Crystal & System & Theory & Remark & Result \\
\hline
unsupported 5-cation-layer Hf0.5Zr0.5O2 (-111) slab cleaved from the monoclinic P21/c phase & Hf and Zr on alternate atomic planes, top and bottom surfaces each with 1 × (2 F in place of one O) per 44 Å² cell & one-shot HSE06 on r²SCAN+rVV10 orbitals and geometries & not checked against measurements; the k-mesh can miss a band edge & electron affinity χ referenced to the bulk CBM on the side with the higher vacuum level 2.70 eV; electron affinity (EA) based on the bulk conduction band edge, on the side where the vacuum level is lower 2.61 eV \\
unsupported 6-cation-layer HfO2 (001) slab cleaved from the monoclinic P21/c phase & 2 NH3 adsorbed on each surface per 26 Å² cell & r²SCAN+rVV10 & not checked against measurements; the lowest empty level may be a vacuum state; sensitive to the arrangement of H; the k-mesh can miss a band edge & electron affinity averaged over both surfaces 0.58 eV; computed VBM–CBM gap (counting any surface states) 3.78 eV \\
freestanding (101)-oriented ZrO2 thin film 8 cation layers thick, cut from the ferroelectric orthorhombic Pca2_1 phase & polar axis c, in-plane lattice relaxed, with areas as cut, with 1 × (OH⁻ added on the positive face and H⁺ added on the negative face) per 37 Å² cell & r²SCAN+rVV10 & not checked against measurements; sensitive to the arrangement of H; the k-mesh can miss a band edge & E_ea relative to the bulk conduction-band edge (positively polarised face) 1.81 eV; electron affinity (EA) based on the bulk conduction band edge, on the face with negative polarisation charge 1.89 eV \\
isolated TiO2(001) slab of 8 cation layers cleaved from bulk anatase (I41/amd) & pristine surface & one-shot HSE06 on r²SCAN+rVV10 orbitals and geometries & not checked against measurements; one-shot gaps come out too wide in this compound; the k-mesh can miss a band edge & electron affinity from the bulk CBM, averaged over both surfaces 3.87 eV \\